{"formula": "α-aluminum oxide", "case": "carbon incorporated on the aluminum sublattice adjacent to fluorine incorporated on the oxygen sublattice, charge +1, spin 1/2, about C1 symmetry, nucleus: Al with 6 O at 1.77 to 2.15 Å, 3.12 Å from the atom with the most spin", "xc": "r2SCAN on HSE06 geometries", "remark": "the isotropic part lacks core polarization", "isotropic hyperfine parameter a for ²⁷Al [MHz]": 16.2, "²⁷Al dipolar hyperfine coupling b (A_∥ = a_iso + 2b) [MHz]": 1.47}
{"formula": "hafnon (hafnium orthosilicate)", "case": "boron incorporated on the silicon sublattice adjacent to lanthanum incorporated on the hafnium sublattice, most stable geometry for each charge state", "xc": "HSE", "remark": "not checked against measurements", "V_rel (q = -1, E_F = VBM) [Å³]": 10.8, "defect relaxation volume in charge state -1 at E_F = E_CBM [Å³]": 6.9}
{"formula": "a-InGaZnO4 cooled at a rate of 3 × 10¹² K/s", "case": "Zn atom (bonded to 5 O; 3.76 Å from the defect) at an O vacancy with one H 3.4 Å away (charge -1; as H on metal; the missing O was bonded to 2 Ga and 2 Zn; the metals nearest to the vacant site are Zn at 1.3 Å, Zn at 1.6 Å, Ga at 2.3 Å, In at 2.8 Å and Ga at 3.2 Å)", "xc": "r²SCAN", "remark": "not checked against measurements; a learned potential made the glass; it may ionize in a larger cell; metals trap two of the electrons, and in HSE06 such forms are almost never as stable as charge +1; without the cell's charged background, about 0.2 eV higher per unit of positive charge; with the core hole its sign may differ", "initial-state ΔBE(Zn 1s) vs. the Zn mean in the defect-free film [eV]": 0.14, "initial-state contribution to the Zn 1s binding energy shift, referenced to the same atom with no defect present [eV]": -0.04}
{"formula": "Si(100)-(2×1), with one F on each dimer atom", "case": "etch step (*Si)2(*SiF)SiF + F2(g) → (*Si)2SiF2 + *SiF2 (F2 breaking the Si-Si dimer bond; doped with P; P in place of a subsurface Si, two bonds from the site), 1.18 nm² cell", "xc": "r2SCAN+rVV10", "remark": "not checked against measurements; a state is metallic, and so sensitive to the k-mesh; for very heavy doping, and the dopant's effect is uncertain by about 0.1 eV", "ΔE_rxn from isolated reactants to product [eV]": -8.40}
{"formula": "W diffusion along the coincidence interface of Ru(0001) with Ti(0001)", "case": "matched at 16:13 surface cells, rotated by 13.9°, Ti strained by 2.2% and 2.2%", "xc": "GGA-PBEsol", "remark": "the same calculation in r2SCAN missed its lab check; an idealized interface; metastable, as the host can rebuild around the defect", "E_segr vs the solute in its ground-state site in bulk Ru (<0 = bound) [eV]": -0.13}
{"formula": "2H-MoSe2 (P63/mmc) substitutionally doped with chlorine to 6.7×10²⁰ cm⁻³ (2.08% of the selenium sites)", "case": "bulk van der Waals crystal, ordered neutral dopants, lattice fixed at undoped-host r2SCAN+rVV10 values, 3m site, without spin-orbit coupling", "xc": "LAK on r2SCAN+rVV10 geometries", "remark": "not checked against measurements; another form is close in energy, and other methods may prefer it; its carriers are neither clearly free nor bound", "host-core-aligned shift of the valence band maximum (VBM) with doping [eV]": -0.023, "fraction of spectral weight preserved at the valence band edge [%]": 99, "Cl contribution to the valence band maximum [%]": 0.2, "minority-minus-majority spin splitting of the valence band maximum (VBM) [eV]": 0.040}
{"formula": "reaction Mo(CH2CHCH2)Cp(CO)2* → Mo(CH2CHCH2)Cp(CO)* + CO* on Mo(110) precovered with 9.1 CO per nm²", "case": "1.75 nm² surface supercell", "xc": "rev-vdW-DF2", "TS Mo···C distance (bond cleavage) [Å]": 2.89, "magnitude of the imaginary frequency at the transition state in the rigid-slab approximation [cm⁻¹]": 119, "transition-state net Bader charge of the adsorbate [e]": -1.80, "change in forward activation energy on including zero-point energy [eV]": -0.03}
{"formula": "monoclinic hafnia", "case": "indium incorporated on the hafnium sublattice adjacent to zirconium incorporated on the hafnium sublattice, charge +1, spin 1, about C1 symmetry, nucleus: O with 2 Hf at 2.07 to 2.10 Å and 1 In at 2.08 Å, 2.77 Å from the atom with the most spin", "xc": "HSE", "smallest-magnitude principal value of the ¹⁷O hyperfine tensor [MHz]": -0.56, "intermediate-magnitude principal value of the ¹⁷O hyperfine tensor [MHz]": -6.89, "¹⁷O HFC principal value A_ii (greatest in magnitude) [MHz]": -13.1, "core-polarization contribution to the ¹⁷O isotropic hyperfine coupling constant [MHz]": 5.09}
{"formula": "amorphous Hf2Si2O5N2 network", "case": "reaction Hf-O + HCl → Hf-Cl + H-O of one molecule with one Hf-O bond, for one 1.96 Å Hf–O bond selected for low product energy, attacked Hf coordinated by 6 O, leaving O by 2 Hf, Hf–O–Hf angle 147°", "xc": "r2SCAN+rVV10", "remark": "a learned potential made the glass; other bonds change too; the molecule splits at another bond first; the attacked bond doesn't fully break", "zero-point energy correction to the reaction energy (relative to the free gas and the empty glass) [eV]": 0.14}
{"formula": "interstitial hydrogen in amorphous indium gallium tin oxide (In:Ga:Sn = 1:1:1)", "case": "electron chemical potential at the CBM, ½H2 as the reservoir", "xc": "r²SCAN", "remark": "a learned potential made the glass; not checked against measurements; some of its traps are shallow in r2SCAN, and may ionise in a larger cell", "SD of E_form over sites (charge state -1) [eV]": 0.36}
{"formula": "vacant Si site near the boundary between Si4O5N2 and a Si(001) substrate", "case": "3.3 Å into the Si from interface 2, Si coordination 4", "xc": "HISS", "remark": "one site in one model; one charge is only metastable; includes a wider rearrangement of the stack; the carrier is trapped on other atoms nearby; its rebonding leaves an atom further out short of a bond; not converged with the cell's size; a broken-symmetry spin state; the same calculation in HSE06 missed its lab check", "(0/-1) charge transition level above the Si VBM [eV]": 1.43, "(0/-2) charge transition level above the Si VBM [eV]": 1.50, "(-1/-2) charge transition level above the Si VBM [eV]": 1.57}
{"formula": "product complex of the gas-phase ligand exchange Cu(acac)2 + AlI3 → Cu(acac)I + Al(acac)I2", "case": "doublet; acac: acetylacetonate", "xc": "ωB97X-D3(BJ)", "Al–O distance (bond formed in the reaction) [Å]": 1.79, "Al-O MBO (bond formed on reaction)": 1.70}
{"formula": "aqueous-phase reaction between HCl and TiF3(NH2) forming NH3 and TiF3Cl", "case": "in pure water, 1 M undissociated molecules, continuum solvation only", "xc": "LC-ωPBE-D3(BJ)/SMD//B3LYP-D4", "remark": "checked against only a few measurements", "reaction free energy at 25 °C [kJ/mol]": -49.2}
{"formula": "B-Nb2O5", "sg": "C2/c", "case": "Fe on Nb's site, in the growth that favours it most, with chemical potentials relative to the elements of -2.62 eV for Fe and -7.36 eV for Nb", "xc": "r2SCAN with HSE06 band edges", "remark": "not checked against measurements", "energy of formation for net charge -2 with the electron chemical potential at the VBM [eV]": 6.01, "energy of formation for net charge -3 with the electron chemical potential at the VBM [eV]": 9.58, "formation energy (E_F = E_g/2) [eV]": 1.95}
{"formula": "monoclinic zirconium dioxide", "case": "hafnium incorporated on the zirconium sublattice adjacent to titanium incorporated on the zirconium sublattice, charge -1, spin 1/2, about C1 symmetry, nucleus: Ti with 7 O at 2.03 to 2.34 Å, part of the defect and with the most spin", "xc": "DD-PBE0 on HSE06 geometries", "remark": "transition-metal guests' couplings missed their lab check; much of the isotropic part may be the PAW potential's error; the orbital term is left out, and may be large", "isotropic part of the ⁴⁷Ti hyperfine tensor [MHz]": 41.9}
{"formula": "reaction Al(CH3CH(CH2)CH3)(dmap)* → Al(dmap)* + CH3CH(CH2)CH3* on Al/Cu-terminated θ-CuAl2(101)", "case": "dmap: 1-dimethylamino-2-propoxide", "xc": "harmonic transition-state theory on RPBE//rev-vdW-DF2", "log10 of the forward rate coefficient in s⁻¹ at 200 °C": 2.6, "log10 of the forward rate coefficient in s⁻¹ at 300 °C": 4.4, "log10 of the forward rate coefficient in s⁻¹ at 400 °C": 5.7, "base-10 logarithm of the per-site reverse rate constant in s⁻¹ at 300 °C and unit coverages": 3.6}
{"formula": "amorphous Ta3N5 network", "case": "one triplet O2 molecule, at rest in the deepest energy well of a single cell, centered 2.7 Å from the closest atom of the undisturbed matrix, with a closest contact of 2.73 Å between O and N", "xc": "r2SCAN+rVV10", "remark": "a learned potential made the glass; the search can miss sites where the gas takes an electron or reacts; for the intact gas, which may also react with the glass", "highest harmonic vibrational wavenumber of the guest in the rigid glass [cm⁻¹]": 1500, "harmonic wavenumber ν̃ of the 2nd highest guest mode in a rigid glass matrix [cm⁻¹]": 220, "3rd highest harmonic frequency from the guest-only partial Hessian [cm⁻¹]": 160, "4th highest harmonic normal-mode frequency of the gas species with the glass network fixed [cm⁻¹]": 140, "5th highest harmonic normal-mode frequency of the gas species with the glass network fixed [cm⁻¹]": 120, "6th highest harmonic normal-mode frequency of the gas species with the glass network fixed [cm⁻¹]": 90}
{"formula": "Cl-doped amorphous In-Ga-O (one Cl_O, In:Ga = 1:5)", "case": "averaged across sites", "xc": "HSE06 (relaxed in HSE06)", "remark": "a learned potential made the glass; not checked against measurements; a lower hop is often missed; one hop doesn't show how mobile it is; the sites that gave a value needn't be typical", "lowest single-hop migration barrier of Cl, charge +1 [eV]": 2.08}
{"formula": "Al7BN8", "sg": "Cm", "case": "bismuth incorporated on the boron sublattice, alloy with ordered site occupancies", "xc": "r²SCAN", "closest bismuth–nitrogen distance, charge state -2 [Å]": 2.32, "Bi dopant offset from the lattice site at q = -2 [Å]": 0.30}
{"formula": "SiF3-N(SiH3)2 + H2O2 (O-O intact) in aqueous solution, Si-N bond cleavage (silicon nitride cluster model)", "case": "3 additional explicit H₂O, etchant at 1 mol L⁻¹, associative reaction path", "xc": "ωB97M-V/SMD//B3LYP-D4", "remark": "this method missed its lab check; ωB97M-V's Si-N barriers are far below those from measured etch rates", "gas-phase electronic energy term in the Gibbs free energy barrier ΔG‡ at 25 °C [kJ/mol]": 19.4, "continuum solvation correction ΔΔG_solv to the free-energy barrier at 25 °C [kJ/mol]": -30.2, "zero-point energy contribution to the Gibbs free energy of activation at 25 °C [kJ/mol]": 7.0, "ΔH_therm contribution to ΔG‡(25 °C) [kJ/mol]": -0.6, "entropic contribution (−TΔS‡) to the Gibbs free energy of activation at 25 °C [kJ/mol]": 54.2}
{"formula": "wurtzite beryllia", "sg": "P63mc", "case": "boron incorporated on the beryllium sublattice, total magnetization (μB): 1 for q = -2, 0 for q = -3, metastable minimum for q = -2", "xc": "HISS", "remark": "one charge is never the lowest (negative U)", "mass-weighted lattice relaxation ΔQ between the -2 and -3 charge states [amu^½ Å]": 4.26, "largest shift in atomic position between the relaxed -2 and -3 charge states [Å]": 0.74}
{"formula": "SiF4(a) → SiF3(a) + F(a) on the Ir(100) facet", "xc": "optB88-vdW//rev-vdW-DF2", "remark": "the same calculation in rev-vdW-DF2 missed its lab check", "forward activation barrier from the adsorbed reactant [eV]": 0.86, "E_a,app (from the gas-phase reactant) [eV]": 0.57}
{"formula": "amorphous oxide with a metal composition of In:Ga:Zn = 1:1:4", "case": "hydroxyl's H at an O vacancy holding two H (charge +2)", "xc": "r²SCAN", "remark": "such values missed their lab check, which had only other elements; a learned potential made the glass; some sites aren't minima in HSE06", "magnitude of the ²H NQCC C_Q, 6-site average [MHz]": 0.263, "lower end of the range of ²H C_Q magnitudes at 6 sites [MHz]": 0.229, "maximum magnitude of the ²H quadrupolar coupling constant C_Q over 6 sites [MHz]": 0.301, "²H C_Q magnitude std. dev. (1σ, 6 sites) [MHz]": 0.024}
{"formula": "adsorbate-free Rh (111) facet", "case": "O atom (bonded to N) of intact adsorbed Co(CO)3(NO), θ = 1.01 nm⁻²", "xc": "r2SCAN on r2SCAN+rVV10 geometries", "remark": "at best metastable, as a reacted form is lower; a charge-transfer final state, so the main line may lie higher", "O Bader charge (core-hole state, incl. hole charge) [e]": -0.44, "Bader electron gain ΔN of the adsorbate in response to core ionization (overestimates the transferred charge)": 0.96}